compound; symmetry; case; functional; remark; result; experimental value
ZrNi6Ge6; P6/mmm; -; GGA-PBEsol; -; "density of states within about 0.4 eV of the Fermi level 0.613 states/eV per atom; shear modulus (Hill average) 72.60 GPa; Young's modulus (Hill average) 190.7 GPa; elastic constant C11 243.8 GPa; elastic constant C12 123.1 GPa; elastic constant C13 109.7 GPa"; -
Mg4Ta2Pd3Pt3; P4/mmm; -; HSE12s; -; density of states within about 0.4 eV of the Fermi level 0.355 states/eV per atom; -
GaBiS2; C2/c; -; r²SCAN; -; density of states within about 0.4 eV of the Fermi level 0.101 states/eV per atom; -
FeGe4O4; Ibam; -; rev-vdW-DF2; -; density of states within about 0.4 eV of the Fermi level 0.268 states/eV per atom; -
SrAuIn; Pnma; +0.75% biaxial strain in the (001) plane; MS-PBEl; -; density of states within about 0.4 eV of the Fermi level 0.486 states/eV per atom; -
Ta3MoSe8; Imm2; -; r²SCAN+rVV10; -; density of states within about 0.4 eV of the Fermi level 0.557 states/eV per atom; -
Ta8Ru3Zn; P4/mmm; at 4 GPa; LDA; -; density of states within about 0.4 eV of the Fermi level 0.743 states/eV per atom; -
Ni2AgCu6Sn3; Imm2; at 5 GPa; SG4; -; density of states within about 0.4 eV of the Fermi level 0.386 states/eV per atom; -
MgCu2O3; Pmmn; +6.75% [001]/[010] shear strain; LDA; -; "density of states within about 0.4 eV of the Fermi level 0.399 states/eV per atom; energy relative to the unstrained cell 5.984 meV/atom; shear stress 2.947 GPa"; -
Pd2Bi; Cmc21; -; GGA-PBEsol; -; "density of states within about 0.4 eV of the Fermi level 0.361 states/eV per atom; shear modulus (Hill average) 30.22 GPa; Young's modulus (Hill average) 84.02 GPa; Poisson's ratio (Hill average) 0.390; longitudinal speed of sound in a polycrystal 3.642 km/s; transverse speed of sound in a polycrystal 1.547 km/s"; -
ordered VMn2Ge0.5Si0.5; P4/mmm; P4/mmm ordering, 33% unlike pairs; HSE; -; density of states within about 0.4 eV of the Fermi level 0.583 states/eV per atom; -
RuPdPt6Ge4; Pm; -; r²SCAN; -; density of states within about 0.4 eV of the Fermi level 0.296 states/eV per atom; -
HfNb3O8; R-3m; biaxially strained by +2% in the (0001) plane, cell otherwise fixed; MS-B86bl; -; density of states within about 0.4 eV of the Fermi level 0.785 states/eV per atom; -
FeOF; P41212; -; LDA; not the ground state; "density of states within about 0.4 eV of the Fermi level 0.843 states/eV per atom; spin polarisation near the Fermi level -49.51 %; largest spin moment on one atom 3.965 μB"; FeOF (tetragonal, P42/mnm): ordered moment 4.8 μB (for Fe, neutron diffraction)
Pd5Al2; C2/c; -; LDA; -; density of states within about 0.4 eV of the Fermi level 0.407 states/eV per atom; -
Nb2Co2GeTi; Pmc21; -; r²SCAN; doubtful: the average over energy may be far from the value at the Fermi level itself, and can even change the other way; density of states within about 0.4 eV of the Fermi level 0.725 states/eV per atom; -
Cu5Al6; Immm; in the unit cell of Pt5Al6; optB88-vdW; -; density of states within about 0.4 eV of the Fermi level 0.313 states/eV per atom; -
Cd4MnPd5; P4/mmm; spins ferromagnetic; GGA-PBEsol; -; "density of states within about 0.4 eV of the Fermi level 0.329 states/eV per atom; spin polarisation near the Fermi level -10.18 %; largest spin moment on one atom 3.873 μB"; -
MgPd2O3; C2/m; in the unit cell of MgNi2O3; GGA-PBEsol; -; density of states within about 0.4 eV of the Fermi level 0.671 states/eV per atom; -
W3ZrS6Te2; Imm2; uniaxially strained by +2% along [001]; r²SCAN+D3(BJ); -; "density of states within about 0.4 eV of the Fermi level 0.363 states/eV per atom; energy relative to the unstrained cell 4.233 meV/atom; uniaxial stress, positive in tension 3.240 GPa"; -
NiAgCu12Ge2; Imm2; biaxially strained by -3.6% in the (001) plane, cell otherwise fixed; r²SCAN; -; "density of states within about 0.4 eV of the Fermi level 0.303 states/eV per atom; mean in-plane stress, positive in tension -15.47 GPa"; -
La10Ag8ZnPt; I4/mmm; -; HSE; -; density of states within about 0.4 eV of the Fermi level 0.729 states/eV per atom; -
HfCoGe; Pnma; +1.5% strain along [010], no Poisson relaxation; GGA-PBEsol; -; "density of states within about 0.4 eV of the Fermi level 0.716 states/eV per atom; energy relative to the unstrained cell 2.810 meV/atom; uniaxial stress, positive in tension 4.052 GPa"; -
WMo2TiSe8; P3m1; +1.2% uniaxial strain along [11-20]; rVV10; -; "density of states within about 0.4 eV of the Fermi level 0.197 states/eV per atom; energy relative to the unstrained cell 1.268 meV/atom; uniaxial stress, positive in tension 1.548 GPa"; -